| Formula | Theory | d_min (film–substrate) [Å] | Interface dipole [eV] |
|---|---|---|---|
| c-BN(110) covered by hexagonal Zr5Si3(10-10) | r2SCAN+rVV10 | 2.14 | -1.04 |